Simulation summary

gaseous HfCl3(OSiMe3), name: trichloro(trimethylsiloxo)hafnium / binary-encounter-Bethe (BEB) theory on Hartree-Fock orbitals with an ωB97M-V threshold (remark: not checked against measurements; Hartree-Fock's electronic state may differ from DFT's) / total electron impact ionisation cross-section at 100 eV: 24.2 Å² / total electron impact ionisation cross-section at 200 eV: 19.1 Å² / total electron impact ionisation cross-section at 500 eV: 11.2 Å² / total electron impact ionisation cross-section at 1000 eV: 6.77 Å²
Si(100)-(2×1) with two Cl per dimer, one on each dimer atom, SnCl4 adsorbed, 1.18 nm² cell / transition-state theory on HSE06-D3(BJ)//r2SCAN+rVV10 (remark: not checked against measurements) / log10 of the molecular desorption rate constant in s⁻¹ at 150 °C: 12.4
gaseous Rh(CO)3(NO), name: tricarbonyl(nitrosyl)rhodium / ωB97X-D3(BJ) / stockholder (Hirshfeld) charge on Rh: 0.20 e / sum of the C and O Hirshfeld charges in each carbonyl ligand: -0.04 e / Hirshfeld charge on the nitrosyl ligand: -0.08 e
glassy Ga2O3, Ga atom (bonded to 5 O; 3.47 Å from the defect) at an O vacancy holding one H (charge +1; as H on metal; the missing O was bonded to 3 Ga; nearest metals Ga at 1.7 Å, Ga at 2.5 Å, Ga at 2.6 Å, Ga at 3.6 Å and Ga at 3.6 Å) / LAK on r2SCAN geometries (remark: such values missed their lab check; a learned potential made the glass; includes a lasting rearrangement of the glass; the sign means little, as η is near 1) / C_Q (e²qQ/h) of ⁷¹Ga: 9.9 MHz
the reaction CH3CHCHC* → CH3CCHC* + H* on Rh(111) / rev-vdW-DF2 (remark: not checked against measurements) / reaction energy relative to isolated adsorbed species, without coadsorbate interactions: 0.01 eV
NbC [Fm-3m], H migration by the interstitial mechanism / PBEsol on rescaled r2SCAN geometries (remark: not checked against measurements; the barrier differs much at the rougher settings that chose the path) / 3D migration energy barrier E_m without zero-point correction: 0.32 eV / migration energy E_m for three-dimensional diffusion including r2SCAN ZPE: 0.19 eV
gas-phase reaction Cu(OAc) → Cu + OAc / PBE0-D3(BJ) / shortest Cu-O bond length to the leaving ligand in the reactant: 2.041 Å / maximum Cu–O bond distance to the dissociating ligand in the undissociated reactant: 2.044 Å / total WMBO to the leaving ligand: 0.54 / Q_Bader(L), L = leaving ligand, reactant geometry: -0.68 e / vertical bond dissociation energy, electronic energy only: 333 kJ/mol
gas-phase ion-pair formation e⁻ + Zn(OtBu) → Zn⁺ + OtBu⁻ + e⁻ / r2SCAN-D4//ωB97X-D3(BJ) (remark: not checked against measurements) / thermodynamic threshold energy at 0 K: 9.09 eV